First-principles data

When ReAlSi (I4mm) (temperature: 300) is calculated with r²SCAN+rVV10, the lattice thermal conductivity along the c axis at 300 K (BTE, r2SCAN) is 23.95 W m-1 K-1.
When CaAlTiN3 (Cc) (temperature: 300) is calculated with r2SCAN, the lattice thermal conductivity along the c axis at 300 K (BTE, r2SCAN) is 18.23 W m-1 K-1.
When Sc₄N₃ (R-3m) is calculated with r2SCAN, the line resistivity at 8 nm linewidth and 300 K (square cross-section, r2SCAN with any spin-orbit coupling correction) is 34.8 uOhm cm, the electron transport relaxation time τtr at 300 K (Drude model, r2SCAN, incl. any SOC correction) is 25.7 fs, the phonon-limited electrical resistivity at 77 K from the Ziman formula is 0.90 uOhm cm, the ωp (r2SCAN + SOC correction, if any) is 2.87 eV, the r2SCAN phonon-limited temperature coefficient of resistivity α at 300 K with any correction for spin-orbit coupling is 0.491 % per K and the maximum-to-minimum directional resistivity ratio from r2SCAN with any spin-orbit coupling correction is 6.18.
We ran r2SCAN on Cs₄SnO₄ (P2₁/c) and found that its mass density is 5.04 g/cm³, its ΔE vs. competing phases is -82 meV atom⁻¹ and its cohesive energy (E_coh) is 3.55 eV per atom.